At the LAK on r2SCAN geometries level, an O atom (bonded to 3 In at 2.07 to 2.15 Å) in a-InGaZnO₄ at a low density of 5.24 g/cm³ (pristine structure from quench run 6) (remark: such values missed their lab check; a learned potential made the glass) shows a quadrupole coupling C_Q of ¹⁷O of 4.31 MHz.

At the LAK on r2SCAN geometries level, an O atom (neighbours Ga at 1.85 Å (which has 4 O), Zn at 1.90 Å (4 O), Zn at 1.92 Å (4 O), In at 2.63 Å (4 O); 3.37 Å from the defect) at an O vacancy holding one H (charge -1; as H on metal; the missing O was bonded to 2 In and 1 Ga; nearest metals In at 1.4 Å, In at 1.8 Å, Ga at 2.3 Å, Zn at 3.4 Å and Zn at 3.4 Å) in amorphous indium gallium zinc oxide with an atomic ratio of In:Ga:Zn = 1:3:2 (remark: such values missed their lab check; a learned potential made the glass; metals trap two of the electrons, and in HSE06 such forms are almost never as stable as charge +1) shows a quadrupole coupling C_Q of ¹⁷O of 3.55 MHz and a field-gradient asymmetry η of 0.68.

According to HSE06 on r2SCAN geometries, an O atom (bonded to 3 In and 1 Zn; 3.32 Å from the defect) at interstitial H (charge -1; as a hydroxyl; nearest metals In at 2.7 Å, In at 2.8 Å, In at 2.8 Å, Ga at 2.9 Å and Zn at 3.3 Å) in amorphous indium gallium zinc oxide with an atomic ratio of In:Ga:Zn = 3:1:2 (remark: such values missed their lab check; a learned potential made the glass; it may ionize in a larger cell; metals trap two of the electrons, and in HSE06 such forms are almost never as stable as charge +1) has a quadrupole coupling C_Q of ¹⁷O of 2.03 MHz.

According to LAK on r2SCAN geometries, an O atom (bonded to 3 In and 1 Zn; 3.70 Å from the defect) at interstitial H (charge -1; as a hydroxyl; nearest metals In at 2.5 Å, In at 2.6 Å, Zn at 2.6 Å, Zn at 2.7 Å and In at 2.9 Å) in amorphous indium gallium zinc oxide with an atomic ratio of In:Ga:Zn = 5:1:6 (remark: such values missed their lab check; a learned potential made the glass; it may ionize in a larger cell; metals trap two of the electrons, and in HSE06 such forms are almost never as stable as charge +1; includes a lasting rearrangement of the glass) has a quadrupole coupling C_Q of ¹⁷O of 2.19 MHz.

According to HSE06 on r2SCAN geometries, an O atom (bonded to 3 In and 1 Zn; 2.84 Å from the defect) at an O vacancy holding two H (charge 0; as two H on metals; the missing O was bonded to 2 In and 1 Zn; nearest metals In at 2.1 Å, In at 2.1 Å, Zn at 2.2 Å, In at 3.2 Å and Zn at 3.2 Å) in amorphous indium gallium zinc oxide with an atomic ratio of In:Ga:Zn = 5:1:3 (remark: such values missed their lab check; a learned potential made the glass) has a quadrupole coupling C_Q of ¹⁷O of -2.33 MHz.

At the LAK on r2SCAN geometries level, an O atom (bonded to 1 Ga and 2 Zn at 1.85 to 1.98 Å) in amorphous indium gallium zinc oxide with an atomic ratio of In:Ga:Zn = 1:1:4 (pristine structure from quench run 3) (remark: such values missed their lab check; a learned potential made the glass; the sign means little, as η is near 1) shows a quadrupole coupling C_Q of ¹⁷O of 3.20 MHz.

At the HSE06 on r2SCAN geometries level, an O atom (bonded to 1 In and 2 Ga at 1.84 to 2.31 Å) in amorphous indium gallium zinc oxide with an atomic ratio of In:Ga:Zn = 2:1:1 (pristine structure from quench run 5) (remark: such values missed their lab check; a learned potential made the glass) shows a quadrupole coupling C_Q of ¹⁷O of 4.52 MHz.

At the r2SCAN with semicore states level, an O atom (bonded to 1 In, 2 Ga and 1 Zn at 1.96 to 2.28 Å) in amorphous indium gallium zinc oxide with an atomic ratio of In:Ga:Zn = 2:1:3 (pristine structure from quench run 1) (remark: such values missed their lab check; a learned potential made the glass) shows a quadrupole coupling C_Q of ¹⁷O of 2.02 MHz.

According to r2SCAN with semicore states, an O atom (bonded to 1 Ga and 3 Zn at 1.90 to 2.14 Å) in amorphous indium gallium zinc oxide with an atomic ratio of In:Ga:Zn = 4:2:3 (pristine structure from quench run 1) (remark: such values missed their lab check; a learned potential made the glass) has a quadrupole coupling C_Q of ¹⁷O of 3.60 MHz.